Calculated properties

The (110) facet of β-yttrium disilicate [C2/m, No. 12] (10.7 Å film) was studied in DFT (PBEsol), where its surface energy equals 1.04 J/m².
Within r2SCAN meta-GGA, the (110) surface of PtNiSi2 [Pmc21] (8.8 Å film) is found to have a surface energy of 1.43 J/m².
Within TPSS, the (010) surface of AlBN2 [Pmc21] (20.1 Å film) (remark: doubtful: it includes the strain energy of another functional's geometry) is found to have a surface energy of 2.88 J/m².
The (101) facet of CoNiSi4 [P4/mmm, No. 123] (6.2 Å film) was studied in DFT (PBE) (remark: doubtful: it includes the strain energy of another functional's geometry), where its surface energy equals 1.25 J/m².
Within SevenNet-l3i5 (machine-learned potential), the (11-20) facet of ordered Ga0.5In0.5Sb [P3m1, No. 156] (4.5 Å film) is found to have a surface energy of 0.29 J/m².
The (110) surface of chalcopyrite CuAlS2 [I-42d] (9.4 Å film) was studied in r2SCAN+D3(BJ) (remark: doubtful: it includes the strain energy of another functional's geometry), where its surface energy equals 0.80 J/m².
Within DFT (PBE), the (010) facet of titanium monosilicide [Cmmm, No. 65] (12.6 Å film) is found to have a surface energy of 1.15 J/m².
Within DFT (PBE), the (010) surface of MoW5 [Cmmm] (20.2 Å film) is found to have a surface energy of 3.24 J/m².